Calculated properties

| Crystal | Symmetry | Case | Theory | HSE06 conductivity effective mass of electrons [m0] |
|---|---|---|---|---|
| In2 S2 Te1 | I4$_{1}$md | carriers: electrons | a thermal average over PBEsol's bands (fitted to HSE06's, with spin-orbit coupling) | 0.281 |